Calculated properties

crystal & symmetry & functional & effective mass of electrons [m₀] \\
\hline
Pa$_2$TeCl$_8$ & C2/m & r2SCAN+rVV10 & 22.00 \\